DFT results

α-quartz SiO$_2$(0001) with 9.7 geminal silanols per nm², band of the Si-O stretch of OH bonded to Si (the lower in wavenumber of 2 such; one mode per cell), cell covering 1.4 square nanometres / DFT-PBEsol (remark: such values missed their lab check in r2SCAN+rVV10; less sure, as it couples to atoms that were held) / vibrational frequency in the harmonic approximation 876 cm^-1